Calculated properties

r2SCAN+rVV10 gives a Se_Bi center in Sr2ZnNBi in P21/m, No. 11 (1/6 substitution) a calculated largest eigenvalue gap in the neighborhood of the Fermi level of 0.447 eV and a calculated energy separation between the highest filled and lowest empty states of 0.000 eV.